Simulation summary

Q: What does PBEsol give for monoclinic MgY$_{4}$Se$_{7}$ (Cm) (+3% uniaxial strain along [010])?
A: The strain energy per atom is 7.101 meV per atom and the uniaxial normal stress (compression negative) is 3.080 GPa.